First-principles data

Within PBEsol on HSE06 geometries, a rhenium substitutional on zinc (Re_Zn) in zinc oxide (ZnO) (charge +2, spin 3/2, about Cs symmetry, nucleus: Zn with 4 O at 1.96 to 2.07 Å, 3.47 Å from the atom with the most spin, mean of 2 alike) (remark: another electronic state than HSE06's; the isotropic part lacks core polarization) is found to have an a_iso(⁶⁷Zn) of 7.01 MHz and a ⁶⁷Zn dipolar hyperfine coupling T (A∥ = a_iso + 2T) of 0.35 MHz.